compound; space group; method; calculated minimum direct gap minus fundamental gap with the modified Becke–Johnson potential [eV]
KSb5S8; Pc, #7; mBJ; 0.02
AgAu3O6; P1, #1; mBJ; 0.22
Ba2BiScO5; I4mm; mBJ; 0.42
NaMnSb; P4/nmm, #129; mBJ; 0.52
SrMgCdP2; P3m1, #156; mBJ; 0.09
Rb2AgAs; Cmcm; mBJ; 0.00
Ca3GeSe4; R3m, #160; mBJ; 0.00
Li4Mg2ON2; P3m1, #156; mBJ; 0.00